DFT results

Formula  System  Method  Remark  Result
gaseous MoCl3(NCMe)2⁻  quintet, in loosely held pieces, anion of: bis(acetonitrile)trichloromolybdenum  ωB97X-D3(BJ)  -  ZPE 2.646 eV
gaseous FeI2(CO)3⁻  doublet, anion of: tricarbonyldiiodoiron  ωB97X-D3(BJ)  -  ZPE 0.725 eV
gaseous BF3(py)⁻  doublet, anion of: trifluoro(pyridine)boron  ωB97X-D3(BJ)  -  ZPE 2.737 eV
gaseous GeBrI3⁻  doublet, anion of: bromotriiodogermane  ωB97X-D3(BJ)  -  ZPE 0.064 eV; min. harmonic vib. freq. 15 1/cm; largest harmonic wavenumber 267 1/cm
gaseous SiFCl⁻  doublet, anion of: chlorofluorosilylene  ωB97X-D3(BJ)  -  ZPE 0.080 eV
gaseous BMe(OMe)⁺  singlet, cation of: methoxo(methyl)boron  ωB97X-D3(BJ)  -  ZPE 2.250 eV
gaseous SnH3(NHMe)⁺  doublet, cation of: trihydrido(methylamido)tin  ωB97X-D3(BJ)  -  ZPE 1.994 eV
gaseous SnMe3I⁻  doublet, anion of: iodotrimethyltin  ωB97X-D3(BJ)  -  ZPE 2.901 eV
gaseous Ta(OH)4⁺  singlet, cation of: tetrahydroxotantalum  ωB97X-D3(BJ)  -  ZPE 1.380 eV
gaseous Mo(Me-amd)2⁺  quartet, cation of: bis(N,N'-dimethylacetamidinato)molybdenum  ωB97X-D3(BJ)  -  ZPE 7.200 eV
gaseous ZrCl4(NHMe2)⁺  doublet, in loosely held pieces, cation of: tetrachloro(dimethylamine)zirconium  ωB97X-D3(BJ)  -  ZPE 2.632 eV
gaseous MoCp2(OH)2  name: bis(cyclopentadienyl)dihydroxomolybdenum  ωB97X-D3(BJ)  -  ZPE 5.471 eV
gaseous Mg(SMe)2⁺  doublet, cation of: bis(methanethiolato)magnesium  ωB97X-D3(BJ)  -  ZPE 2.108 eV
gaseous BCl2(OPh)⁻  doublet, anion of: dichloro(phenoxy)borane  ωB97X-D3(BJ)  -  ZPE 2.741 eV
gaseous TiCl2(NH3)⁺  doublet, cation of: amminedichlorotitanium  ωB97X-D3(BJ)  -  ZPE 1.134 eV; min. harmonic vib. freq. 76 1/cm; largest harmonic wavenumber 3538 1/cm
gaseous ZrCl4(py)⁺  doublet, cation of: tetrachloro(pyridine)zirconium  ωB97X-D3(BJ)  -  ZPE 2.638 eV
gaseous Ti(tBu)Cl3  name: (tert-butyl)trichlorotitanium  ωB97X-D3(BJ)  -  ZPE 3.412 eV
gaseous n-C4H10  name: butane  ωB97X-D3(BJ)  -  ZPE 3.615 eV
gaseous ZrF4(CO)⁻  doublet, anion of: carbonyltetrafluorozirconium  ωB97X-D3(BJ)  -  ZPE 0.382 eV; min. harmonic vib. freq. 26 1/cm; largest harmonic wavenumber 1957 1/cm
gaseous Ti(NH2)(NMe2)2⁻  triplet, anion of: amidobis(dimethylamido)titanium  ωB97X-D3(BJ)  a ground state's spin is unsure; the ion is at best metastable  ZPE 5.004 eV
gaseous CoClBr2  name: dibromochlorocobalt  ωB97X-D3(BJ)  -  ZPE 0.084 eV
gaseous AlCpMe2  name: (cyclopentadienyl)dimethylaluminium  ωB97X-D3(BJ)  -  ZPE 4.245 eV
gaseous SnF(dmamp)⁺  doublet, cation of: (1-dimethylamino-2-methyl-2-propoxo)fluorotin  ωB97X-D3(BJ)  -  ZPE 5.562 eV
gaseous RhCp(C4H6)⁻  doublet, anion of: (butadiene)(cyclopentadienyl)rhodium  ωB97X-D3(BJ)  the ion is at best metastable  ZPE 4.570 eV
gaseous Zn(NEt2)2⁺  doublet, cation of: bis(diethylamido)zinc  ωB97X-D3(BJ)  -  ZPE 7.557 eV
gaseous FeCpCl  name: chloro(cyclopentadienyl)iron  ωB97X-D3(BJ)  -  ZPE 2.307 eV
gaseous SiH2(NH2)⁻  singlet, anion of: amidodihydridosilicon  ωB97X-D3(BJ)  -  ZPE 1.075 eV; min. harmonic vib. freq. 276 1/cm; largest harmonic wavenumber 3625 1/cm
gaseous Si(NH2)(NMe2)3⁺  doublet, cation of: aminotris(dimethylamino)silane  ωB97X-D3(BJ)  -  ZPE 7.525 eV
gaseous InMe2(NMe2)  name: (dimethylamido)dimethylindium  ωB97X-D3(BJ)  -  ZPE 4.164 eV
gaseous PbCl4  name: lead tetrachloride  ωB97X-D3(BJ)  -  ZPE 0.121 eV; min. harmonic vib. freq. 81 1/cm; largest harmonic wavenumber 376 1/cm
gaseous CrOF⁺  triplet, cation of: fluorooxochromium  ωB97X-D3(BJ)  -  ZPE 0.138 eV
gaseous AuO⁺  triplet, cation of: gold monoxide  ωB97X-D3(BJ)  -  ZPE 0.026 eV; vibrational frequency (harmonic) 423 1/cm